Computed values

- tetragonal K₂SCl₄Br₂ (space group I4/m, tetragonal), (101) facet, 5.7 Å thin film: SevenNet-l3i5 (machine-learned potential) specific surface energy 0.02 J/m²